DFT results

When a surface O atom (bonded to 2 H and Zn; donating an H bond to O, donating an H bond to S; 0.6 Å above the adsorbate-free surface's top heavy atom) beside reacted H2S (split into SH (on Zn) and H (on O)) on hydroxylated wurtzite ZnO(0001), with 5.6 bridging OH per nm² (coverage 0.92 per nm²) is calculated with r²SCAN+rVV10 (remark: the slab has an unscreened polarization field; other products may be lower), the shortest O–H bond length is 0.99 angstrom, the largest bonded O–H distance is 1.00 angstrom, the bond distance R(O–Zn) is 2.05 angstrom, the H···O distance of the donated hydrogen bond is 1.66 angstrom and the H···S distance of the donated hydrogen bond is 2.26 angstrom.

We ran r²SCAN+rVV10 on a surface O atom (bonded to 2 H and 3 Mg; donating an H bond to Cl, donating an H bond to O; 0.2 Å above the adsorbate-free surface's top heavy atom) beside intact adsorbed TiCl4 on OH-terminated MgO(111) with a bridging OH density of 13.1 nm⁻² (coverage = 1.09/nm2) (remark: a bond of the surface opens) and found that its shortest O–H bond length is 0.99 angstrom, its largest bonded O–H distance is 1.01 angstrom, its shortest O–Mg bond length is 2.14 angstrom, its largest bonded O–Mg distance is 2.35 angstrom, its H···Cl distance of the donated hydrogen bond is 1.92 angstrom and its H···O distance of the donated hydrogen bond is 1.88 angstrom.

We ran r²SCAN+rVV10 on a surface O atom (bonded to 2 H and Hf; donating an H bond to F; 0.4 Å above the adsorbate-free surface's top heavy atom) beside intact adsorbed MoF6 on amorphous HfO2 with 6.7 OH per nm² (coverage 0.84 per nm²) (remark: one small patch, and a learned potential made the glass; partly dissociated, with a bond stretched by over 18%; a bond of the surface opens) and found that its shortest O–H bond length is 0.96 angstrom, its largest bonded O–H distance is 0.99 angstrom, its bond distance R(O–Hf) is 2.24 angstrom and its H···F distance of the donated hydrogen bond is 1.55 angstrom.